| formula | symmetry | method | result |
|---|---|---|---|
| CrVF₈ | P2₁/c, monoclinic | r2SCAN+U+rVV10 | ΔHf -2.88 eV per atom |
| MnMoO₆ | Pc, monoclinic | r2SCAN | theoretical Eg 0.00 eV |